{"compound": "O interstitial in low-density amorphous InGaZnO₄ (5.53 g/cm³)", "system": "relative to (1/2)O₂ with EF at the CB minimum, site whose relaxed q = 0 state is a peroxy group, bonds in Å: first O to Ga 1.87 and Zn 1.95, second O to Zn 1.96 and 2.19", "method": "r2SCAN", "remark": "a learned potential made the glass; not checked against measurements, and a related check on crystals missed; a single hole may be bound too weakly; one site in one model", "formation energy at charge -1 [eV]": -0.85}
{"compound": "O interstitial near the amorphous Al₂O₃/monolayer MoS₂ interface", "system": "0.4 Å into the monolayer MoS2 from interface 1, bonded to 1 S at charge 0, bonded to 2 Al + 1 H at charge -2, Fermi level at the VBM of monolayer MoS2, against O2 molecules", "method": "HISS", "remark": "one site in one model; includes a wider rearrangement of the stack; the defect moves or rebonds away from this site; not converged with the cell's size; not checked against measurements", "formation energy of the defect with charge q = 0 [eV]": -0.33}
{"compound": "N-vacancy defect near the interface between Si₃N₄ and Si(001)", "system": "2.1 Å inside amorphous Si₃N₄ from interface 1, site with 3 bonds to Si, EF set at EV of Si, exchange with N₂ molecules", "method": "r2SCAN", "remark": "one site in one model; a lower state of another sort isn't counted; not checked against measurements", "formation energy of the defect with charge q = +1 [eV]": 3.59}
{"compound": "Rh(100) with adsorbed Rh(PF₃)₂", "method": "RPBE//rev-vdW-DF2", "remark": "the same calculation in rev-vdW-DF2 missed its lab check; a ligand is bound by another atom than usual", "formation energy (reference phases: Rh(s), HF(g), PH₃(g), H₂(g)) [eV]": -3.24}
{"compound": "SiH₂CH₃ on the Ni-terminated (100) surface of δ-Ni₂Si (axes b < a < c) bearing 5.7 CO species per nm²", "system": "1.05 nm² surface supercell", "method": "optB88-vdW//rev-vdW-DF2", "remark": "the same calculation in rev-vdW-DF2 missed its lab check on clean surfaces; the layer rearranges into a higher form than its reference, and a lower one may exist", "ΔEf (vs. CH₄(g), SiH₄(g), H₂(g)) [eV]": -0.90, "adsorption energy difference from the bare surface (positive if weaker) [eV]": 0.63}
{"compound": "CH₃C(CH₃)CH₃* on Al-terminated NiAl(100)", "method": "RPBE//rev-vdW-DF2", "remark": "the same calculation in rev-vdW-DF2 missed its lab check", "formation energy referenced to gas-phase CH₄ and H₂ [eV]": 2.89}
{"compound": "interstitial O near the interfaces of HfO₂ on an interfacial SiO₂ layer on Si(110)", "system": "1.6 Å into the amorphous HfO2 from interface 3, the second interface of SiO2 with HfO2, bonded to 2 Hf + 1 O at charge 0, bonded to 3 Hf at charge -2, Fermi level at the VBM of Si, against O2 molecules", "method": "r2SCAN", "remark": "one site in one model; its depth differs with its charge; not checked against measurements", "formation energy of the defect with charge q = -1 [eV]": 0.60}
{"compound": "O interstitial in the interfacial region of Al₂O₃ on Ga-terminated (001) GaAs", "system": "1.0 Å into the amorphous Al2O3 from interface 2, the lower cation-terminated (001) face of GaAs against Al2O3, bonded to 1 Al + 2 Ga at charge +2, bonded to 1 Al + 2 Ga at charge -2, Fermi level at the VBM of GaAs, against O2 molecules", "method": "HISS", "remark": "one site in one model; the defect moves or rebonds away from this site; not checked against measurements", "formation energy of the defect with charge q = -2 [eV]": 0.61}
{"compound": "O interstitial in the interfacial region of Al₂O₃ on As-terminated (001) In₀.₅Ga₀.₅As", "system": "0.2 Å into the In0.5Ga0.5As from interface 1, the upper As-terminated (001) face of In0.5Ga0.5As against Al2O3, bonded to 1 Al + 1 As at charge +2, bonded to 1 Al + 1 As at charge 0, Fermi level at the VBM of In0.5Ga0.5As, against O2 molecules", "method": "HSE06", "remark": "one site in one model; not checked against measurements", "formation energy of the defect with charge q = +2 [eV]": -2.35}
{"compound": "C₂H₅ on the (0001) surface of ruthenium precovered with 2.9 CH₂CHCH₂ species per nm²", "system": "1.02 nm² surface supercell", "method": "rev-vdW-DF2", "remark": "this method missed its lab check on clean surfaces", "formation energy referenced to gas-phase CH₄ and H₂ [eV]": 0.98, "adsorption energy difference from the bare surface (positive if weaker) [eV]": 0.24}
{"compound": "RhF2 adsorbed on Al/Rh-terminated RhAl(110) precovered with 3.0 Cl per nm²", "system": "1.01 nm² cell", "method": "RPBE//rev-vdW-DF2", "remark": "the same calculation in rev-vdW-DF2 missed its lab check on clean surfaces", "ΔEf (vs. Rh(s), HF(g), H₂(g)) [eV]": 0.12, "adsorption energy difference from the bare surface (positive if weaker) [eV]": 0.06}
{"compound": "O interstitial in an amorphous In-Zn mixed oxide (In:Zn = 1:3 by moles of metal)", "system": "at a site where it rests at charge 0 as a peroxide ion, with O bonded to Zn at 2.01 Å, Zn at 2.09 Å, In at 2.21 Å, and O bonded to Zn at 1.97 Å, In at 2.15 Å, Fermi level at the conduction band minimum, against ½O2", "method": "r2SCAN", "remark": "a learned potential made the glass; not checked against measurements, and a related check on crystals missed; a single hole may be bound too weakly; one site in one model", "formation energy at charge -1 [eV]": 0.43}
{"compound": "Zn_Al defect near the interface between amorphous Al₂O₃ and the amorphous InGaZn₄O₇ beneath it", "system": "0.9 Å into the amorphous Al2O3 from interface 2, at a site bonded to 5 O, Fermi level at the VBM of amorphous InGaZn4O7, against hcp Zn and fcc Al", "method": "HSE06", "remark": "one site in one model; a hybrid's energy for a metal is a doubtful reference; not checked against measurements", "formation energy of the defect with charge q = 0 [eV]": 5.59}
{"compound": "CHCNH adsorbed on Al/Cu-terminated η2-CuAl(001) (axes b < c < a)", "method": "r2SCAN+rVV10//rev-vdW-DF2", "remark": "the same calculation in rev-vdW-DF2 missed its lab check", "ΔEf (vs. CH₄(g), NH₃(g), H₂(g)) [eV]": 3.15}
{"compound": "HCO adsorbed on Al-terminated D023-ZrAl3(110)", "method": "r2SCAN+rVV10//rev-vdW-DF2", "remark": "the same calculation in rev-vdW-DF2 missed its lab check", "ΔEf (vs. CH₄(g), H₂O(g), H₂(g)) [eV]": 1.38}
{"compound": "SiH2I adsorbed on Si-terminated PtSi(011) (axes b < a < c) precovered with 17.7 Pt per nm²", "system": "1.58 nm² cell", "method": "RPBE//rev-vdW-DF2", "remark": "the same calculation in rev-vdW-DF2 missed its lab check on clean surfaces; the surface itself rearranges; an adsorbed state may be short-lived", "ΔEf (vs. SiH₄(g), HI(g), H₂(g)) [eV]": -1.73, "adsorption energy difference from the bare surface (positive if weaker) [eV]": -0.50}
{"compound": "SiBrI(ads) on the mixed Mo–Si termination of tetragonal MoSi₂(110)", "method": "rev-vdW-DF2", "remark": "this method missed its lab check; some starts fell apart, so it may be short-lived", "reaction energy of formation from gaseous HBr, SiH₄, HI and H₂ [eV]": -3.41}
{"compound": "CHC(C)NH₂ adsorbed on the Co/Si termination of CoSi₂(110)", "method": "r2SCAN+rVV10//rev-vdW-DF2", "remark": "the same calculation in rev-vdW-DF2 missed its lab check", "ΔEf (vs. CH₄(g), NH₃(g), H₂(g)) [eV]": 4.17}
{"compound": "one N atom replacing one O atom in amorphous In-Zn oxide (In:Zn atomic ratio 1:5)", "system": "relative to half a molecule each of N₂ and O₂, electron chemical potential at the CBM, O site with original nearest neighbours Zn at 2.08, 2.08 Å and In at 2.20, 2.31 Å", "method": "HISS", "remark": "a learned potential made the glass; not checked against measurements, and a related check on crystals missed; one site in one model; includes a lasting rearrangement of the glass", "formation energy at charge +1 [eV]": 5.65}
{"compound": "IrCl adsorbed on the mixed aluminum/iridium-terminated (110) face of IrAl already covered with 6.8 Al(CH₃) species per square nanometer", "system": "1.02 nm² surface supercell", "method": "rev-vdW-DF2", "remark": "this method missed its lab check on clean surfaces", "ΔEf (vs. Ir(s), HCl(g), H₂(g)) [eV]": -1.81, "adsorption energy difference from the bare surface (positive if weaker) [eV]": -1.94}
{"compound": "CH₃CH(CH₃)NCCH₃ on the Ni/Si-terminated NiSi(010) surface (b < a < c setting)", "method": "RPBE//rev-vdW-DF2", "remark": "the same calculation in rev-vdW-DF2 missed its lab check", "ΔEf (vs. CH₄(g), NH₃(g), H₂(g)) [eV]": 4.75}
{"compound": "vacancy on the Si site near the interface of SiO₂ and relaxed Si₀.₂₅Ge₀.₇₅ (001)", "system": "1.0 Å into the Si0.25Ge0.75 from interface 1, at a site bonded to 1 Ge + 1 O + 2 Si, Fermi level at the VBM of Si0.25Ge0.75, against Si", "method": "HISS", "remark": "one site in one model; includes a wider rearrangement of the stack; not converged with the cell's size; not checked against measurements", "formation energy of the defect with charge q = -2 [eV]": 4.12}
{"compound": "oxygen adatom on iodine-precovered molybdenum (110) (5.3 × 10¹⁴ I atoms/cm²)", "system": "1.12 nm² surface supercell", "method": "optB88-vdW//rev-vdW-DF2", "remark": "the same calculation in rev-vdW-DF2 missed its lab check on clean surfaces", "formation energy referenced to gas-phase H₂O and H₂ [eV]": -1.56, "adsorption energy difference from the bare surface (positive if weaker) [eV]": 0.35}
{"compound": "interstitial O near the interface of SiO2 on 4H-SiC(11-20)", "system": "0.8 Å into the amorphous SiO2 from interface 1, bonded to 2 Si at charge +1, bonded to 2 Si at charge -2, Fermi level at the VBM of 4H-SiC, against O2 molecules", "method": "HISS", "remark": "one site in one model; its rebonding leaves an atom further out short of a bond; the defect moves or rebonds away from this site; its depth differs with its charge; not checked against measurements", "formation energy of the defect with charge q = -1 [eV]": 1.36}
{"compound": "O interstitial near the SiO₂/Si₃N₄ interface", "system": "0.5 Å into the amorphous SiO2 from interface 2, bonded to 2 Si at charge +2, bonded to 2 Si at charge -2, Fermi level at the VBM of amorphous Si3N4, against O2 molecules", "method": "HISS", "remark": "one site in one model; its depth differs with its charge; not checked against measurements", "formation energy of the defect with charge q = -2 [eV]": 4.23}
{"compound": "Hf(CH3O)(MeCp) adsorbed on Hf/N-terminated HfN(100)", "method": "r2SCAN+rVV10//rev-vdW-DF2", "remark": "the same calculation in rev-vdW-DF2 missed its lab check", "formation energy (reference phases: Hf(s), CH₄(g), H₂O(g), H₂(g)) [eV]": 4.29}
{"compound": "Al(CH₃)F adsorbed on the Al/Ru termination of RuAl(110)", "method": "r2SCAN+rVV10//rev-vdW-DF2", "remark": "the same calculation in rev-vdW-DF2 missed its lab check; some starts fell apart, so it may be short-lived; the slab's lower magnetic state isn't used", "formation energy (reference phases: Al(s), CH₄(g), HF(g), H₂(g)) [eV]": -2.52}
{"compound": "atomic H adsorbed on Co/Si-terminated CoSi(100) precovered with 1.9 (Cp) per nm²", "system": "1.56 nm² surface supercell", "method": "RPBE//rev-vdW-DF2", "remark": "the same calculation in rev-vdW-DF2 missed its lab check on clean surfaces", "E_form (ref. H₂(g)) [eV]": -0.11}
{"compound": "Si on Al's site near the interface of Al2O3 on Si(001)", "system": "2.5 Å into the amorphous Al2O3 from interface 2, the lower (001) face of Si against Al2O3, at a site bonded to 4 O, Fermi level at the VBM of Si, against Si and fcc Al", "method": "HISS", "remark": "one site in one model; includes a wider rearrangement of the stack; a hybrid's energy for a metal is a doubtful reference; not checked against measurements", "formation energy of the defect with charge q = +1 [eV]": 0.36}
{"compound": "Pt(111) with adsorbed CCHCHCCCHCHC", "method": "rev-vdW-DF2", "remark": "this method missed its lab check", "formation energy referenced to gas-phase CH₄ and H₂ [eV]": 8.86}
{"compound": "SiH₃* on hfac-precovered Ir(111) (1.9 hfac/nm²)", "system": "1.61 nm² cell, hfac: hexafluoroacetylacetonate", "method": "r2SCAN+rVV10//rev-vdW-DF2", "remark": "the same calculation in rev-vdW-DF2 missed its lab check on clean surfaces; a bond is so stretched that an adsorbate may be little more than its pieces; an adsorbed state may be short-lived", "formation energy referenced to gas-phase SiH₄ and H₂ [eV]": -1.96}
{"compound": "near-interfacial Zn_i defect in an a-HfO₂/a-In₃GaZn₂O₈ stack", "system": "2.7 Å into the amorphous In3GaZn2O8 from interface 2, bonded to 4 O at charge +2, Fermi level at the VBM of amorphous In3GaZn2O8, against hcp Zn", "method": "HSE06", "remark": "one site in one model; includes a wider rearrangement of the stack; the defect moves or rebonds away from this site; a hybrid's energy for a metal is a doubtful reference; not checked against measurements", "formation energy of the defect with charge q = +2 [eV]": -5.03}